{"formula": "Al1 Ge3 La2 Pt4", "sg": "P-4m2", "case": "neutral vacant platinum site (site 3 of 3), 30-atom cell, chemical potentials of the pure elements", "xc": "optB86b-vdW", "remark": "doubtful: it includes the strain energy of another functional's geometry", "formation energy [eV]": 2.67}